DFT results

polar orthorhombic HfO2 whose cation sites are 6.25% La and 6.25% Y, with 3.12% of the O sites vacant to compensate (zero stress, one Hf28La2Y2O62 special quasirandom structure (SQS)) was studied in r²SCAN+rVV10, where its effective number of nearest neighbors of O equals 3.3 and its average bond length of O equals 2.138 Å.
Sc,Ta-codoped polar orthorhombic ZrO2 (Pca2₁) with 12.5% Sc and 12.5% Ta on the cation sites (zero stress, one Zr24Sc4Ta4O64 special quasirandom structure (SQS)) was studied in r²SCAN+rVV10, where its effective number of nearest neighbors of O equals 3.3 and its average bond length of O equals 2.126 Å.
Within r²SCAN+rVV10, the antipolar Pbca polymorph of ZrO2 co-substituted with yttrium (3.12% of metal sites) and gallium (3.12% of metal sites) and compensated by oxygen vacancies (1.56% of oxygen sites) (zero stress, one Zr30YGaO63 special quasirandom structure (SQS)) is found to have an effective number of nearest neighbors of O of 3.4 and an average bond length of O of 2.140 Å.
Within r²SCAN+rVV10, Hf0.5Zr0.5O2:Ti (Pca2₁, Ti on 6.25% of cation sites) (on a (111) polar-phase template at +3% epitaxial strain, in its own energetically favored orientation, one Hf15Zr15Ti2O64 quasirandom configuration) is found to have an effective number of nearest neighbors of O of 3.2 and an average bond length of O of 2.124 Å.
polar orthorhombic (Pca21) Hf0.5Zr0.5O2 with La on 6.25% of the cation sites and compensating vacancies on 1.56% of the O sites (clamped to the polar phase's (111) plane at -3% biaxial strain, in its own lowest orientation, one quasi-random Hf15Zr15La2O63 cell) was studied in r²SCAN+rVV10, where its effective number of nearest neighbors of O equals 3.3 and its average bond length of O equals 2.120 Å.
Within r²SCAN+rVV10, Si,Ce-codoped polar orthorhombic HfO2 (Pca2₁) with 6.25% Si and 6.25% Ce on the cation sites (zero stress, one Hf28Si2Ce2O64 special quasirandom structure (SQS)) is found to have an effective number of nearest neighbors of O of 3.0 and an average bond length of O of 2.076 Å.
Ca-substituted polar orthorhombic Hf0.5Zr0.5O2 with Ca on 3.12% of cation sites and 1.56% of the O sites vacant to compensate it (on a (001) polar-phase template at +2% epitaxial strain, in its own energetically favored orientation, one Zr16Hf15CaO63 quasirandom configuration) was studied in r²SCAN+rVV10, where its effective number of nearest neighbors of O equals 3.3 and its average bond length of O equals 2.145 Å.
Within r²SCAN+rVV10, wurtzite Al0.75Sc0.25N with carbon and oxygen impurities occupying 2.08% and 2.08% of the anion sublattice, respectively (zero stress, one Al36Sc12CN46O special quasirandom structure (SQS)) is found to have an effective number of nearest neighbors of O of 3.7, an average bond length of O of 1.955 Å, an effective number of nearest neighbors of C of 4.0 and an average bond length of C of 2.013 Å.